Ge8Se3STe4, sheet | r²SCAN (remark: doubtful) | ionization energy 4.18 eV
Ca5MgS6 (C2/m), (010) surface, 5.9 Å film | r²SCAN+D4 | ionization energy 4.10 eV